## potassium manganese uranium telluride (K2MnU2Te6) (space group C2/m)
r2SCAN+rVV10 results
intraband plasma frequency: 0.26 eV
rms Fermi velocity ⟨v_F²⟩^(1/2): 0.91 ×10⁵ m/s
ρ_0 × λ: 735 ×10⁻¹⁶ Ω m²
minimum unscreened plasma frequency: 0.02 eV
maximum plasma frequency: 0.33 eV
resistivity scaling figure of merit ρλ for the best axis: 461 ×10⁻¹⁶ Ω m²

## ordered ZnIn1.5Ga4.5 (space group Immm)
r2SCAN results
intraband plasma frequency: 6.66 eV
rms Fermi velocity ⟨v_F²⟩^(1/2): 9.98 ×10⁵ m/s
ρ_0 × λ: 11.8 ×10⁻¹⁶ Ω m²
minimum unscreened plasma frequency: 6.14 eV
maximum plasma frequency: 7.52 eV
resistivity scaling figure of merit ρλ for the best axis: 9.88 ×10⁻¹⁶ Ω m²